Computed values

Ni3Au (R-3m), [1-100]–[11-20] shear strain: +1.5% / DFT-PBEsol / average nearest-neighbor distance 2.466 Å / minimum first-shell distance around Ni 2.414 Å / longest Ni–X distance (X = first-shell neighbor) 2.709 Å
MnHg2Ga2 (Fmmm), -1.2% biaxial strain parallel to (001) / DFT-PBEsol (remark: not the ground state) / mean atomic volume 19.4 Å³ per atom